DFT results

IrCu (Pm-3m) / DFT-LDA / calculated band gap: 0.00 eV
Ag4SeO5 (I4/m) / PET-OMAD-S (machine-learned potential) / lowest optical phonon at the zone centre (negative if imaginary): 39.82 cm⁻¹
VRu$_{8}$ (I4/mmm, #139) / PET-OMat-S (machine-learned potential) / formation energy: 0.05 eV per atom
AgCuZnSnTe$_{4}$ (Ama2, #40) / PET-OMAD-S (machine-learned potential) / shear modulus (Hill average): 14.32 GPa / Young's modulus (Hill average): 38.94 GPa / highest zone-centre vibration of the computed cell: 196.3 cm⁻¹ / energy relative to the I-4 order: 21.47 meV/atom / Poisson's ratio (Hill average): 0.360 / longitudinal speed of sound in a polycrystal: 3.287 km/s
CdSnO$_{2}$ (Pmm2, #25) / r²SCAN+D3(BJ) / hole mass (harmonic mean over directions): 0.312 m_e
MnCo$_{2}$Ga$_{3}$ (P4/mmm, #123) / PBEsol+DMFT / largest lasting moment of a d shell in the paramagnet: 2.366 μB / largest instantaneous moment of a d shell: 2.852 μB
Rb$_{2}$TaBr$_{6}$ (Fm$\bar{3}$m, #225) / WC / formation energy: -1.59 eV per atom
Mo$_{2}$Si (P$\bar{3}$1m, #162) / GGA-PBEsol / formation energy: 0.28 eV per atom